DFT results

According to r2SCAN-D4//ωB97X-D3(BJ), the gas-phase dissociative electron attachment e⁻ + AlMe3(PH3) → AlMe2(PH3) + CH3⁻ (remark: not checked against measurements) has a thermochemical onset at 0 K of 3.31 eV.
At the r2SCAN+rVV10//rev-vdW-DF2 level, the surface reaction CH$_{2}$CHCHCH$_{2}$(ads) + O(ads) → CH$_{2}$CHCHCH(ads) + OH(ads) on Rh(111) (remark: not checked against measurements; the slab's lower magnetic state isn't used) shows a reaction energy for separately adsorbed reactants and products of 0.15 eV.
At the r2SCAN+rVV10//rev-vdW-DF2 level, RuO(PhEt) adsorbed on Ru(0001) (PhEt: ethylbenzene) (remark: the same calculation in rev-vdW-DF2 missed its lab check) shows a formation energy relative to Ru(s), CH$_{4}$(g), H$_{2}$O(g) and H$_{2}$(g) of 7.24 eV.
According to ωB97M-V/SMD//B3LYP-D4 with 12 explicit outer waters, [In(HO$_{2}$)(H$_{2}$O)$_{5}$]²⁺ + HO$_{2}$⁻ = [In(HO$_{2}$)$_{2}$(H$_{2}$O)$_{4}$]⁺ + H$_{2}$O (aqueous) (ligand, in any protonation state: peroxide) (remark: this method missed its lab check; the method's mean absolute error on like measurements is 1.8 log units; a structure keeps a stray imaginary mode) has a log10 K$_{assoc}$ at T = 25 °C of 3.7 and a ΔG°_rxn(25 °C) of -21.2 kJ mol⁻¹.
At the CCSD(T)//ωB97X-D3(BJ) level, electron-impact cracking of ZnHI gas to ZnI⁺ + H + 2e⁻ (remark: not checked against measurements) shows a thermochemical onset at 0 K of 11.52 eV.
According to harmonic transition-state theory on rev-vdW-DF2, the reaction Ni(Me-amd)2* + H* → Ni(Me-amd)* + HMe-amd* on Al/Ni-terminated NiAl(110) (HMe-amd: N,N'-dimethylacetamidine, Me-amd: N,N'-dimethylacetamidinate) (remark: this method missed its lab check on barriers; the saddle is only one stage's, and another may be higher; DFT didn't follow the whole path) has a log10 k$_{fwd}$ (s⁻¹ per site, unit coverages) at 200 °C of 0.4, a log10 k$_{fwd}$ (s⁻¹ per site, unit coverages) at 300 °C of 2.5, a log10 k$_{fwd}$ (s⁻¹ per site, unit coverages) at 400 °C of 3.9 and a log10 of the reverse rate coefficient in s⁻¹ per surface site at 300 °C, for unit coverages of the reacting species of 7.4.
At the r2SCAN+rVV10 level, tetragonal (P42/nmc) Hf0.5Zr0.5O2 with Co on 3.12% of the cation sites and compensating vacancies on 1.56% of the O sites (stress-free, one quasi-random Zr16Hf15CoO63 cell) (remark: the cell is held, and may deform if free) shows a Born effective charge Z* of Co (average) of 2.30 e, a Born effective charge Z* of Hf (average) of 5.28 e, a Born effective charge Z* of Zr (average) of 5.39 e and a Born effective charge Z* of O (average) of -2.66 e.
According to LC-ωPBE-D3(BJ)/SMD//B3LYP-D4, the aqueous cleavage of the Si-O bond of Si(OH)2(O⁻)-OSiH3 (a cluster model of SiO2 in an alkali) by HF (associative pathway, 3 additional explicit waters, etchant concentration 1 mol/L) (remark: this method missed its lab check) has a ΔG of the reactant complex vs. separated reactants (25 °C) of -45.4 kJ mol⁻¹, a G(TS1) − G(separated reactants) for Si–F formation at 25 °C of -22.0 kJ mol⁻¹, a ΔG of the adduct intermediate with respect to the separate reactants at 25 °C of -33.5 kJ mol⁻¹, a relative free energy of TS2 at 25 °C (Si-O cleavage, separated reactants taken as zero) of 3.0 kJ mol⁻¹ and a ΔG$_{PC}$ relative to isolated reactants (T = 25 °C) of -33.0 kJ mol⁻¹.
According to DD-PBE0, an interstitial water molecule (undissociated or as an OH pair) in a-InGaZnO$_{4}$ (at a site beside a void where it rests at charge 0 as two hydroxyls, with O bonded to Zn at 2.01 Å, Zn at 2.06 Å, In at 2.20 Å, and O bonded to Ga at 2.02 Å, In at 2.12 Å) (remark: a learned potential made the glass; not checked against measurements, and a related check on crystals missed; one site in one model) has an E(2 OH) − E(intact molecule) of -0.17 eV.
At the DFT (r2SCAN) level, an N atom (bonded to 6 Ti at 2.11 to 2.14 Å; 3.5 Å from the defect's centre; 4.3 Å into the electrode from the electrode's outer plane) at interstitial H (3.2 Å into the electrode from the electrode's outer plane) in a stack of sandwich of non-crystalline HfO$_{2}$ between TiN(001) slabs (oxygen content raised by 5.2 atoms per nm²) (remark: one small model of the interface; the stack has a lower, rebuilt form) shows a ground-state QTAIM charge of N of -1.84 e.
According to r2SCAN ΔSCF on r2SCAN+rVV10 geometries, a surface Si atom (bonded to 3 Co, and to N of the adsorbate; 0.1 Å above the adsorbate-free surface's top heavy atom) beside reacted SiH2(NEt2)2 (split into C8H21N2Si (on Co and Si) and H (on Co)) on bare CoSi2(111), ending in a Si-Co-Si trilayer (coverage 0.91 per nm²) (remark: its lab check passed, but had no case like this; other products may be lower) has a Si 2p3/2 core-level binding energy (CLBE, Fermi-level reference, aligned to one measured peak) of 99.51 eV, a Si 2p3/2 binding energy shift relative to the substrate peak of 0.12 eV, an initial-state term of ΔE$_{B}$(Si 2p3/2) relative to the substrate line of 0.19 eV and a core-hole screening contribution to the Si 2p3/2 BE shift relative to the substrate signal of -0.07 eV.
At the B3LYP-D4/C-PCM with no outer waters level, aqueous-phase [Te(C$_{3}$H$_{2}$O$_{4}$)(OH)$_{5}$]− (octahedral, singlet, ligand bound by 1 carboxyl O; ligand, in any protonation state: malonate) shows a maximum harmonic vibrational wavenumber of 3734 cm⁻¹.
According to a collision-limit estimate on PBE0-D3(BJ), the gas-phase reaction SeMe(NEtMe) → SeMe + NEtMe (remark: not checked against measurements) has a log10 k$_{∞}$ (s⁻¹), upper bound, 200 °C of -2.0, a log10 k$_{∞}$ (s⁻¹), upper bound, 300 °C of 1.6 and a log10 k$_{∞}$ (s⁻¹), upper bound, 400 °C of 4.2.
According to rev-vdW-DF2, germanium substituted for one titanium atom lying 1.3 Å beneath the aluminum-terminated (110) surface of gamma TiAl (indices in the basis of the four-atom cell's lattice vectors) has a perpendicular height of germanium measured from the outermost atoms of the clean surface of -0.97 Å, an off-center displacement of Ge of 0.35 Å, a nearest Ge–Ti separation of 2.69 Å, a nearest Ge–Al separation of 2.73 Å, a Ge Bader charge of -1.29 e and a maximum displacement of the host atoms of 0.16 Å.
According to transition-state theory with Eckart tunneling on PBE0-D3(BJ)//ωB97X-D3(BJ), the gas-phase protolysis CoCp(CO)2 + CH3OH → Co(CH3O)(CO)2 + CpH (remark: the same calculation in ωB97M-V missed its lab check on rates; needs a change of spin, so may be far slower) has a log10(k$_{∞}$/cm³ molecule⁻¹ s⁻¹) at 100 °C on the triplet surface of -28.3, a log10(k$_{∞}$/cm³ molecule⁻¹ s⁻¹) at 200 °C on the triplet surface of -25.1, a log10(k$_{∞}$/cm³ molecule⁻¹ s⁻¹) at 300 °C on the triplet surface of -23.0 and a log10(k$_{∞}$/cm³ molecule⁻¹ s⁻¹) at 400 °C on the triplet surface of -21.5.
At the one-shot HSE06 on r2SCAN+rVV10 orbitals and geometries level, a freestanding (110)-oriented rutile GeO$_{2}$ (P42/mnm) film 4 cation layers thick (clean film held at +2% biaxial lattice strain) (remark: not checked against measurements) shows a surface energy per unit area (mean of both faces, relative to the equally strained crystal) of 1.0 J m⁻², an energy relative to the bulk rutile (P42/mnm) phase without strain of 359.7 meV per cation and an energy of the equally strained crystal that it was cut from relative to the bulk rutile (P42/mnm) phase without strain of 55.0 meV per cation.